DFT results

crystal, system, theory, remark, "outward dipole moment of the cell with the products adsorbed, relative to the unreacted surface [e Å]"
"OH/NH-terminated β-Si3N4(0001) (6.0 OH/nm², 6.0 NH/nm²)", "etch step (*N)2Si(OH)2 + H2O(g) → (*N)Si(OH)3 + *NH (H2O breaking the Si-N back bond; once the site has reacted with 1 H2O; the site also has a dative bond to *NH2), simulation box with 1.50 nm² in-plane area", r2SCAN+rVV10, "includes the relief of any strain from the step before; other bonds change too; the surface is metastable, as it has a lower form", -0.18